Computed values

According to r2SCAN, one Br atom captured by the Si monovacancy in Ni2Si in No. 62 (Br at a site neighboring 10 Ni) has a d_min(Br-Ni) of 2.36 angstrom and a distance from Br to the nearest ideal Si lattice site (vacant) of 0.09 angstrom.